Computed values

Crystal & Space group & System & Functional & Remark & Quadrupole coupling constant e²qQ/h of ⁷⁵As [MHz] & Site spin magnetisation (Voronoi-cell integration) [electrons] \\
\hline
zinc-blende gallium arsenide & F$\bar{4}$3m & Se–H defect pair ($\mathrm{Se_{As}}$–$\mathrm{H_{i}}$), charge +1, spin 1/2, about C3v symmetry, nucleus: As with 4 Ga at 2.42 to 2.45 Å, 4.61 Å from the atom with the most spin, mean of 3 alike & r2SCAN on HSE06 geometries & this charge is never the stable one & -10.0 & 0.036 \\